Calculated properties

Cu2O, doped with 10^16.6 cm⁻³ Li, grown at 750 °C with anion share 0.8 / HSE06 defect energies with PBEsol corrections (remark: a lower limit) / log₁₀(solubility/cm⁻³) 21.50
ZnTe:P ([P] = 10^19.66 cm⁻³, growth temperature 1000 °C, anion share 0.22) / HSE (33% exact exchange) defect and phase energies in mass action / log₁₀(solubility/cm⁻³) 19.68 / dopant supersaturation -0.0107 eV
CuGaSe2 with 10^19 magnesium dopant atoms per cubic centimetre, synthesized at 950 °C with the anion share set to 1 and the copper share to 0.6 / VASP (PBEsol with hybrid band edges) (remark: a lower limit) / log₁₀(solubility/cm⁻³) 21.50
GaAs:Mg ([Mg] = 10^18.3 cm⁻³, growth temperature 800 °C, anion share 0.9) / HSE (33% exact exchange) defect and phase energies in mass action / log₁₀(solubility/cm⁻³) 18.84 / dopant supersaturation -0.232 eV
GaP, doped with 10^18.5 cm⁻³ Zn, grown at 900 °C with anion share 0.5 / HSE (33% exact exchange) defect and phase energies in mass action / log₁₀(solubility/cm⁻³) 19.35 / dopant supersaturation -0.357 eV
InP:Mg ([Mg] = 10^18.4 cm⁻³, growth temperature 1000 °C, anion share 0.7) / HSE (33% exact exchange) defect and phase energies in mass action / log₁₀(solubility/cm⁻³) 19.55 / dopant supersaturation -0.262 eV
GaAs:Zn ([Zn] = 10^17 cm⁻³, growth temperature 800 °C, anion share 0) / HSE (33% exact exchange) defect and phase energies with PBEsol corrections in mass action / log₁₀(solubility/cm⁻³) 19.06 / dopant supersaturation -0.821 eV
ZnSe grown in a hydrogen ambient (10^−1 bar, 780 °C, anion share 1) with Li at a doping level of 10^16 cm⁻³ and given a post-growth anneal at 500 °C / HSE (33% exact exchange) defect and phase energies in mass action / log₁₀(solubility/cm⁻³) 19.83 / dopant supersaturation -1.06 eV